- gaseous ZrHCl, name: chlorohydridozirconium: binary-encounter-Bethe (BEB) theory on Hartree-Fock orbitals with an ωB97M-V threshold (remark: not checked against measurements; Hartree-Fock's electronic state may differ from DFT's) maximum total electron ionization cross section σ_max 9.06 Å², electron energy at the ionization cross section maximum 60 eV
- zincblende AlAs (F-43m, no. 216), O_As, charge -1, O relaxed off the site, no free-carrier scattering, 1e20 defects/cm³: PBEsol (partly with r²SCAN force constants) + T-matrix and Boltzmann transport (remark: the same calculation in r2SCAN missed its lab check on dopants that give free carriers; the defect's scattering is probably a little low) ⟨τph-def⁻¹⟩ at 0.5 THz 0.068 ns⁻¹, ⟨τph-def⁻¹⟩ at 1 THz 1.3 ns⁻¹, ⟨τph-def⁻¹⟩ at 1.5 THz 9.1 ns⁻¹, ⟨τph-def⁻¹⟩ at 2 THz 47 ns⁻¹, ⟨τph-def⁻¹⟩ at 3 THz 110 ns⁻¹, ⟨τph-def⁻¹⟩ at 4 THz 110 ns⁻¹
- amorphous InGaZnO4 of low density (5.53 g/cm³), O atom (bonded to 2 In and 1 Zn at 1.93 to 2.11 Å), defect-free, quenched sample 3: LAK on r²SCAN geometries (remark: such values missed their lab check; a learned potential made the glass) ¹⁷O quadrupolar coupling constant C_Q 4.85 MHz
- SiC (P63mc), Tl on Si's site at the stacking fault (4,1) on (0001), 4H polytype, Zhdanov numbers counted towards the Si face, charge -1, relative to its hexagonal site in the bulk on the polar fault's lower-energy side: PBEsol on rescaled r²SCAN geometries (VASP) (remark: not checked against measurements; uncertain by about 0.005 eV from the potential step across the fault) segregation energy in a cubic-stacked layer 0.3 Å from the fault centre towards the cation face 0.012 eV, E_site (cubic stacking, 2.2 Å from the fault midplane toward the anion face) 0.083 eV, E_seg (hexagonal stacking, 2.8 Å from the fault midplane toward the cation face) -0.070 eV
- amorphous SiBCN with 8% H (modelled as Si28B24N54C8H10), one N2 molecule, at one cell's lowest site, centred 3.14 Å from the nearest atom of the undisturbed glass, closest contact N to H 2.78 Å: r²SCAN on r²SCAN+rVV10 geometries (remark: not checked against measurements; the glass is a bond-switching model; for the intact gas, which may also react with the glass) binding energy of the dissolved species in the host (free gas as zero, negative if bound) -0.12 eV
- transition state for the gas-phase abstraction reaction SiH(CH3)3 + O → SiH(CH2)(CH3)2 + OH, triplet path: ωB97X-D3(BJ) magnitude of the imaginary wavenumber 1526 cm-1, net Hirshfeld charge on the first reactant moiety 0.13 e, spin density summed over the first reactant's atoms 0.55
- wurtzite-type AlN with lutetium substituted on 16.7% of the cation sites, (0001) film at -1% biaxial strain, one quasi-random Al40Lu8N48 cell, uniform polarization reversal through the layered hexagonal structure: r²SCAN+rVV10 average anion displacement relative to the cations 1.193 Å, average dynamical charge per anion along the switching path -2.96 e
- Al2O3 on the In-terminated (001) face of InAs, O atom (bonded to 2 Al at 1.73 to 1.77 Å and 1 In at 2.35 Å; 1.3 Å into the amorphous Al2O3 from the interface) in a stack: HSE06 ΔSCF (remark: atoms' shifts narrowly missed their lab check; one small model of the interface) ΔBE(O 1s) vs. the amorphous Al2O3 interior mean -0.25 eV
- diamond cubic Si, V_Si-Ge_Si complex, in the lowest form on its migration path: DD-r²SCAN (remark: a rival form or path lies close; the same calculation in r2SCAN missed its lab check) relaxation volume ΔV_rel of the 0 charge state -18.4 Å3
- oxygen vacancy in amorphous In–Zn–O (In:Zn = 2:1), Fermi level at the conduction band minimum, against ½O2: DD-PBE0 (remark: a learned potential made the glass; not checked against measurements) standard deviation across samples of the minimum formation energy over all sites, charge +2 0.18 eV, standard deviation across samples of the minimum formation energy over all sites, charge 0 0.18 eV
- a single Rh adatom at a B step (with a triangular microfacet), with Ti in every second site of its edge, of Rh(111): r²SCAN+rVV10 (remark: the adatom is metastable, as it's lower once it enters or rearranges the surface; the slab's magnetism may be an artefact; the added element's arrangement is assumed) adsorption energy difference between the foot of the step and the terrace (step minus terrace, negative if the step is favored) -1.038 eV
- reaction Cu(hfac)2(g) + 4 AlH3(N(CH3)3)(g) → CuAl2(s) + 2 AlH2(hfac)(g) + 4 N(CH3)3(g) + 4 H2(g), hfac: hexafluoroacetylacetonate: rev-vdW-DF2 (remark: this method missed its lab check, putting depositions too far uphill) electronic energy of reaction -3.40 eV, Gibbs free energy of reaction at 200 °C and 1 bar partial pressure of each gas -6.72 eV, Gibbs free energy of reaction at 300 °C and 1 bar partial pressure of each gas -7.36 eV, Gibbs free energy of reaction at 400 °C and 1 bar partial pressure of each gas -8.00 eV
- orthorhombic CuS (Cmcm), r2SCAN structure, axes a < b < c: LAK ballistic conductance per unit area across the (111) plane 0.411 ×10¹⁵ S/m²
- wurtzite AlN, Cl_N, charge +2, no free-carrier scattering, 1e20 defects/cm³: HSE06 (partly with r²SCAN force constants) + T-matrix and Boltzmann transport (remark: the same calculation in r2SCAN missed its lab check on dopants that give free carriers) mean rate of pure mass-difference scattering of phonons by defects at 2 THz 0.076 ns⁻¹, mean rate of pure mass-difference scattering of phonons by defects at 3 THz 0.42 ns⁻¹, mean rate of pure mass-difference scattering of phonons by defects at 4 THz 1.5 ns⁻¹, mean rate of pure mass-difference scattering of phonons by defects at 6 THz 13 ns⁻¹, mean rate of pure mass-difference scattering of phonons by defects at 8 THz 28 ns⁻¹, mean rate of pure mass-difference scattering of phonons by defects at 12 THz 19 ns⁻¹
- reaction Ru(CH2CHCHCH2)(PhEt)* → Ru(CH2CHCHCH2)* + PhEt* on Ru(0001) precovered with 3.8 NH per nm², 1.59 nm² cell, PhEt: ethylbenzene: optB88-vdW//rev-vdW-DF2 (remark: the same calculation in rev-vdW-DF2 missed its lab check on clean surfaces' barriers; the clean surface was searched harder than the layer; the top lies below the separated reactants or products) ΔETS relative to the clean surface (gas-phase reference for both) 1.08 eV
- Cu(001)/P4mm-PbZr0.5Ti0.5O3(001)/Cu(001) junction in short circuit, 17 cation planes thick, ending in (Zr,Ti)O2, ordered alloy, fcc Cu strained to fit the film, abrupt single-domain model: LDA on r²SCAN+rVV10 geometries (remark: not checked against measurements; a band edge may be pinned at the Fermi level) out-of-plane internal field E_int in the film (positive if parallel to the polarization) -3.0 MV/cm